Computed values

## an O vacancy near the interface of amorphous SiO2 on amorphous InGaZnO4 (model 2), 4.2 Å into the amorphous InGaZnO4 from interface 1, at a site bonded to 3 Ga
HSE06 results
remark: one site in one model; one charge is only metastable; the glass itself may hold the carrier; includes a wider rearrangement of the stack; not converged with the cell's size; a lower structure may be missing; this method missed its lab check
ε(+2/0) − E_VBM, a-SiO₂: 4.21 eV
E_CBM(a-SiO₂) − ε(+2/0): 3.27 eV

## V_O defect in the interface region of a-HfO₂ on a-SiO₂, 2-coordinated site (all Si) in amorphous SiO₂, 3.1 Å away from interface 1
HSE06 results
remark: one site in one model; this method missed its lab check
ε(0/-1) − E_VBM, a-SiO₂: 5.79 eV
E_CBM(a-SiO₂) − ε(0/-1): 1.68 eV
ε(-1/-2) − E_VBM, a-HfO₂: 5.50 eV
E_CBM(a-HfO₂) − ε(-1/-2): 0.05 eV
ε(-1/-2) − E_VBM, a-SiO₂: 6.30 eV
E_CBM(a-SiO₂) − ε(-1/-2): 1.17 eV

## ordinary bond between two Si atoms near the SiO₂/Si(001) boundary in model 2, 1.9 Å deep in the Si from interface 1, site with 2 O and 2 Si bonds
HSE06 results
remark: one site in one model; one charge is only metastable; this method missed its lab check
ε(+2/0) − E_VBM, a-SiO₂: 3.01 eV
E_CBM(a-SiO₂) − ε(+2/0): 4.46 eV
defect level (+1/0) above E_V of silicon: -1.34 eV
E_c − E(+1/0), Si: 2.46 eV
ε(+1/0) − E_VBM, a-SiO₂: 2.42 eV
E_CBM(a-SiO₂) − ε(+1/0): 5.05 eV

## threefold-coordinated Ga atom with one dangling bond and three N neighbours, near the interface between SiO₂ and the polar faces of Al₀.₂₅Ga₀.₇₅N, cation-polar (0001) Al₀.₂₅Ga₀.₇₅N/SiO₂ interface #1, site 0.5 Å into Al₀.₂₅Ga₀.₇₅N
HSE06 results
remark: one site in one model; this method failed its lab check on Si and SiC
ε(0/-1) − E_VBM, a-SiO₂: 4.65 eV
E_CBM(a-SiO₂) − ε(0/-1): 2.82 eV

## near-interfacial H_i defect in an a-Al₂O₃/a-SiO₂ stack, site in a-SiO₂ at 0.3 Å from interface no. 2, bound to 1 O in the +1 state and to 1 Al in the -1 state
HSE06 results
remark: one site in one model; a metastable level; a lower state of another sort isn't counted; the H stays a proton, with its electrons on the stack's own atoms; its depth differs with its charge; this method missed its lab check
ε(0/-1) − E_VBM, a-SiO₂: 2.97 eV
E_CBM(a-SiO₂) − ε(0/-1): 4.50 eV

## V_O near the interfaces of SiO₂ on the two polar faces of 4H-SiC, 0.7 Å into the amorphous SiO2 from interface 2, the C face, (000-1), of 4H-SiC against SiO2, at a site bonded to 1 C + 1 Si
HSE06 results
remark: one site in one model; one charge is only metastable; the defect moves or rebonds away from this site; this method missed its lab check
ε(-1/-2) − E_VBM, a-SiO₂: 5.57 eV
E_CBM(a-SiO₂) − ε(-1/-2): 1.90 eV

## N vacancy near the interface of SiO₂ on polar GaN surfaces, d = 1.3 Å from interface 1 into GaN, (0001) Ga-face of GaN abutting SiO₂, NN: 4 Ga
HSE06 results
remark: one site in one model; one charge is only metastable; the defect moves or rebonds away from this site; includes a wider rearrangement of the stack; this method missed its lab check
ε(-1/-3) − E_VBM, a-SiO₂: 5.31 eV
E_CBM(a-SiO₂) − ε(-1/-3): 2.16 eV

## vacant N site near the interface of SiO₂ on Si₃N₄, 3-coordinated site (all Si) in amorphous Si₃N₄, 6.2 Å away from interface 2
HSE06 results
remark: one site in one model; this method missed its lab check
ε(-1/-3) − E_VBM, a-SiO₂: 5.59 eV
E_CBM(a-SiO₂) − ε(-1/-3): 1.88 eV

## a Si vacancy near the interface of SiO2 on Si0.75Ge0.25(001) strained to Si, 2.0 Å into the Si0.75Ge0.25 from interface 2, at a site bonded to 4 Si
HSE06 results
remark: one site in one model; one charge is only metastable; the defect moves or rebonds away from this site; includes a wider rearrangement of the stack; not converged with the cell's size; this method missed its lab check
ε(0/-1) − E_VBM, a-SiO₂: 5.68 eV
E_CBM(a-SiO₂) − ε(0/-1): 1.79 eV
ε(0/-2) − E_VBM, Si₀.₇₅Ge₀.₂₅: 1.22 eV
distance below the Si₀.₇₅Ge₀.₂₅ CBM of the Fermi level at which charge states 0 and -2 have equal formation energy: -0.30 eV
ε(0/-2) − E_VBM, a-SiO₂: 5.61 eV
E_CBM(a-SiO₂) − ε(0/-2): 1.86 eV

## interstitial H near the interface of orthorhombic Hf0.5Zr0.5O2(100) on amorphous SiO2, 4.1 Å into the orthorhombic Hf0.5Zr0.5O2 from interface 1, bonded to 1 O at charge +1, bonded to 1 Hf + 1 Zr at charge -1
HSE06 results
remark: one site in one model; a metastable level; the H stays a proton, with its electrons on the stack's own atoms; this method missed its lab check
ε(0/-1) − E_VBM, a-SiO₂: 3.26 eV
E_CBM(a-SiO₂) − ε(0/-1): 4.21 eV